DFT results

We ran optB88-vdW//rev-vdW-DF2 on the reaction Ni(iPr-dad)* → Ni(CH3CH(CH2)NCHCHNCH(CH3)CH3)* + H* on Al-terminated NiAl(100) (iPr-dad: 1,4-diisopropyl-1,4-diazabutadiene) (remark: the same calculation in rev-vdW-DF2 missed its lab check) and found that its activation barrier from the adsorbed reactant is 1.31 eV. We ran r2SCAN+rVV10//rev-vdW-DF2 on Rh(CH<sub>2</sub>CHCH<sub>2</sub>)(CO)<sub>2</sub>* → Rh(CH<sub>2</sub>CHCH<sub>2</sub>)(CO)* + CO* on Rh(100) (remark: the same calculation in rev-vdW-DF2 missed its lab check; it probably has a faster way to split) and found that its activation barrier from the adsorbed reactant is 0.14 eV and its energy of the transition state relative to the gas-phase reactant is -4.22 eV.